Computed values

| formula | system | method | ¹¹B isotropic HFCC [MHz] | ¹¹B anisotropic hyperfine constant b (A∥ = a + 2b) [MHz] | boron-11 quadrupole coupling constant (QCC) [MHz] | spin density integrated over the atom's Voronoi cell [electrons] |
|---|---|---|---|---|---|---|
| c-BN | C_{N}-C_{N}, charge -1, spin 1/2, about C2v symmetry, nucleus: B with 2 N at 1.55 Å and 2 C at 1.62 Å, 1.62 Å from the atom with the most spin | DD-PBE0 on HSE06 geometries | -21.6 | 15.8 | -0.69 | 0.128 |